HSE06 hybrid DFT predicts that a tin–carbon defect pair (Sn_Hf–C_O) in monoclinic HfO₂ (charge +1, spin 1/2, on the O site with 3 Hf at a mean 2.08 Å, about C1 symmetry, nucleus: O with 3 Hf at 2.10 to 2.16 Å, 2.72 Å from the atom with the most spin) (remark: this charge is never the stable one) has a Fermi contact hyperfine coupling a_iso of ¹⁷O of -12.3 MHz, an anisotropic ¹⁷O hyperfine coupling constant b (A∥ = a + 2b) of -5.40 MHz, a ¹⁷O quadrupolar coupling constant C_Q of 1.25 MHz, a nuclear quadrupole coupling asymmetry η of 0.53, an atomic spin population (Voronoi partitioning) of 0.035 electrons and an atomic s spin population ρ_s (PAW sphere) of 0.002 electrons.

HSE06 hybrid DFT predicts that a tantalum-on-aluminum substitution in α-Al₂O₃ (charge -1, spin 3/2, about C3 symmetry, nucleus: O with 3 Al at 1.79 to 1.92 Å and 1 Ta at 2.11 Å, 2.11 Å from the atom with the most spin, mean of 3 alike) has a Fermi contact hyperfine coupling a_iso of ¹⁷O of 0.63 MHz, an anisotropic ¹⁷O hyperfine coupling constant b (A∥ = a + 2b) of 2.05 MHz, a ¹⁷O quadrupolar coupling constant C_Q of 2.18 MHz, a nuclear quadrupole coupling asymmetry η of 0.63, an atomic spin population (Voronoi partitioning) of 0.135 electrons and a p-projected spin magnetization within the atom's PAW sphere of 0.024 electrons.